crystal; symmetry; method; result
SrHgTc₂O₈; P3̄m1; r2SCAN+rVV10; "d_NN(Tc–O) 1.69 angstrom; d_NN(Sr–O) 2.48 angstrom; d_NN(Hg–O) 3.10 angstrom"
YSc3Rh2; Pmc21; r2SCAN; "d_NN(Sc–Rh) 2.62 angstrom; d_NN(Y–Rh) 2.88 angstrom"
IrCuZn6; Pmm2; r2SCAN; "d_NN(Cu–Zn) 2.59 angstrom; shortest Zn–Zn bond length 2.59 angstrom; d_NN(Ir–Zn) 2.62 angstrom"
LiHgPu₂O₈; Cmmm; r2SCAN+U; "d_NN(Pu–O) 1.80 angstrom; d_NN(Li–O) 2.00 angstrom; d_NN(Hg–O) 2.02 angstrom"
LaY₃Ni₈; R3m; r2SCAN; "shortest Ni–Ni bond length 2.51 angstrom; d_NN(Y–Ni) 2.92 angstrom; d_NN(La–Ni) 2.97 angstrom"
Ba2LaZrO6; C2/m; r2SCAN; "d_NN(Zr–O) 2.10 angstrom; d_NN(La–O) 2.36 angstrom; d_NN(Ba–O) 2.68 angstrom"
Fr₂AuI₇; I4/mmm; r2SCAN+rVV10; "d_NN(Au–I) 2.67 angstrom; shortest I–I bond length 2.91 angstrom; d_NN(Fr–I) 4.32 angstrom"
KMgAsI₆; P312; r2SCAN+rVV10; "d_NN(As–I) 2.88 angstrom; d_NN(Mg–I) 2.90 angstrom; d_NN(K–I) 3.43 angstrom"
Ag₂BiO₃; Pnna; r2SCAN; "d_NN(Ag–O) 2.12 angstrom; d_NN(Bi–O) 2.19 angstrom"
CeYSbI2; P3m1; r2SCAN+rVV10; "d_NN(Y–Sb) 3.02 angstrom; d_NN(Ce–Sb) 3.14 angstrom; d_NN(Y–I) 3.18 angstrom; d_NN(Ce–I) 3.26 angstrom"
ScCuGe; P6₃/mmc; r2SCAN; "d_NN(Cu–Ge) 2.37 angstrom; d_NN(Sc–Cu) 2.91 angstrom"
C14H13N4O6V; P-1; r2SCAN+rVV10; "d_NN(C–H) 1.08 angstrom; d_NN(O–N) 1.23 angstrom; d_NN(C–N) 1.30 angstrom; d_NN(C–O) 1.31 angstrom; shortest C–C bond length 1.38 angstrom; d_NN(V–O) 1.58 angstrom"
Y2Rh5P2; P4/mmm; r2SCAN; "d_NN(Rh–P) 2.28 angstrom; d_NN(Y–Rh) 2.88 angstrom"
NaCuUS₃; Cmcm; r2SCAN; "d_NN(Cu–S) 2.28 angstrom; d_NN(U–S) 2.72 angstrom; d_NN(Na–S) 2.97 angstrom"
Sc₃Ru₂Ge; P4/mmm; r2SCAN; "d_NN(Sc–Ru) 2.74 angstrom; d_NN(Sc–Ge) 2.86 angstrom"
Zn3PBr2F; Pm; r2SCAN+rVV10; "d_NN(Zn–F) 1.90 angstrom; d_NN(Zn–P) 2.25 angstrom; d_NN(Zn–Br) 2.51 angstrom"
Sc₈As₃Te₄S; R3̄m; r2SCAN; "d_NN(Sc–S) 2.65 angstrom; d_NN(Sc–As) 2.69 angstrom; d_NN(Sc–Te) 2.98 angstrom"
Ti4AgSi4; C2/m; r2SCAN; "shortest Si–Si bond length 2.33 angstrom; d_NN(Ag–Si) 2.45 angstrom; d_NN(Ti–Si) 2.54 angstrom"
Ti₆Al₂O; P3̄m1; r2SCAN; "d_NN(Ti–O) 2.09 angstrom; d_NN(Ti–Al) 2.82 angstrom"
C₁₀H₈I₂N₂O₂Pb; C2/c; r2SCAN+rVV10; "d_NN(H–C) 1.08 angstrom; d_NN(N–O) 1.31 angstrom; d_NN(N–C) 1.35 angstrom; d_NN(Pb–O) 2.38 angstrom; d_NN(H–I) 3.10 angstrom"
Hf₃Ge; I4̄; r2SCAN; d_NN(Hf–Ge) 2.73 angstrom
Zr₅AgPb₃; P6₃/mcm; r2SCAN; "d_NN(Zr–Ag) 2.89 angstrom; shortest Zr–Zr bond length 2.99 angstrom; d_NN(Zr–Pb) 3.00 angstrom"
Rb₇H₅S; Cmcm; r2SCAN+rVV10; "d_NN(Rb–H) 2.81 angstrom; d_NN(Rb–S) 3.16 angstrom"
Ba2TaVS6; C2/m; r2SCAN; "d_NN(V–S) 2.40 angstrom; d_NN(Ta–S) 2.42 angstrom; d_NN(Ba–S) 3.15 angstrom"
Ti₄GaGeN₂; P6̄m2; r2SCAN; "d_NN(Ti–N) 2.08 angstrom; d_NN(Ti–Ge) 2.69 angstrom; d_NN(Ti–Ga) 2.77 angstrom"
Co₃Ru; P6₃/mmc; r2SCAN; "shortest Co–Co bond length 2.49 angstrom; d_NN(Co–Ru) 2.54 angstrom"
CaMgOS; Pca2₁; r2SCAN; "d_NN(Mg–O) 1.94 angstrom; d_NN(Ca–O) 2.31 angstrom; d_NN(Mg–S) 2.51 angstrom"
FrRb₂As; Cmcm; r2SCAN+rVV10; "d_NN(Rb–As) 3.51 angstrom; d_NN(Fr–As) 3.82 angstrom"
ScZrCr₄; I4̄m2; r2SCAN; "shortest Cr–Cr bond length 2.59 angstrom; d_NN(Zr–Cr) 2.93 angstrom; d_NN(Sc–Cr) 2.94 angstrom"
Sc₄CBiSb; Cmcm; r2SCAN; "d_NN(Sc–C) 2.24 angstrom; d_NN(Sc–Bi) 3.03 angstrom; d_NN(Sc–Sb) 3.04 angstrom"
Fr₂TcBr₆; Fm3̄m; r2SCAN+rVV10; "d_NN(Tc–Br) 2.53 angstrom; d_NN(Fr–Br) 3.81 angstrom"
Y₃Mg₃Rh₂Al; P6̄2m; r2SCAN; "d_NN(Mg–Al) 2.78 angstrom; d_NN(Mg–Rh) 2.79 angstrom; d_NN(Y–Rh) 3.02 angstrom"